{"compound": "SnSi5", "space_group": "P3m1", "system": "on the lattice of GeSi5", "method": "GFN1-xTB (tight binding)", "Hill-averaged shear modulus GH [GPa]": 31.85, "Young's modulus (Voigt–Reuss–Hill average) [GPa]": 86.40, "C11 [GPa]": 146.5, "C12 [GPa]": 79.44, "C13 [GPa]": 69.11, "C33 [GPa]": 175.7}